First-principles data

We ran PBEsol on Nb2Pt [P4/nmm, #129] and found that its cell volume per atom is 17 Å³ per atom.
When RbAuSe [Cmcm, #63] (-2% biaxial strain in the (001) plane) is calculated with HSE06, the calculated E_g (direct) is 3.013 eV.